Simulation summary

PBE0-D3(BJ) gives the gas-phase reaction Mo(C2Me2)(CO)5 → Mo(C2Me2)(CO)4 + CO (C2Me2: 2-butyne) a reactant Mo-C distance to the leaving group of 2.042 angstrom, an overall Wiberg-Mayer bond order between the leaving ligand and the rest of the complex of 0.81, a k_rel (relaxed force constant) of the bond undergoing dissociation of 203 N/m, a q_Bader(LG), reactant (LG = leaving group) of -0.25 e and a vertical electronic dissociation energy (unrelaxed fragments) of 180 kJ/mol.
PBE0-D3(BJ) predicts that the gas-phase reaction MoEtCl5 → MoCl5 + Et has a reactant Mo-C distance to the leaving group of 2.195 angstrom, an overall Wiberg-Mayer bond order between the leaving ligand and the rest of the complex of 0.79, a k_rel (relaxed force constant) of the bond undergoing dissociation of 122 N/m, a q_Bader(LG), reactant (LG = leaving group) of 0.02 e and a vertical electronic dissociation energy (unrelaxed fragments) of 149 kJ/mol.
PBE0-D3(BJ) predicts that the gas-phase reaction MoPhF5 → MoF5 + Ph has a reactant Mo-C distance to the leaving group of 2.106 angstrom, an overall Wiberg-Mayer bond order between the leaving ligand and the rest of the complex of 0.87, a k_rel (relaxed force constant) of the bond undergoing dissociation of 179 N/m, a q_Bader(LG), reactant (LG = leaving group) of -0.07 e and a vertical electronic dissociation energy (unrelaxed fragments) of 252 kJ/mol.